First-principles data

1. 4H-SiC–a-B₀.₆Sc₀.₄O₁.₅ interface: r²SCAN with hybrid band edges (remark: a learned potential made the glass) hole tunneling barrier 2.852 eV
2. largely disordered SrZr/a-Al₂O₃ interface: r²SCAN with HSE06 band edges (remark: a learned potential made the glass; doubtful) p-type barrier height 5.448 eV